Computed values

r²SCAN+rVV10 run on (110) silicon with a SiO2 overlayer, Si dangling bond (backed by three Si, a centre of the Pb family) near the interface, 0.9 Å into the Si from interface 1, total charge 0, reaction: Si• + H2S → Si-SH + H (remark: one path at one site in one model; the bonds that change differ from those named; the released atom ends up bonded, not free; the products have a lower arrangement; not checked against measurements) finished: E_FS − E(DB⁰) − E(H2S, gas) = 0.06 eV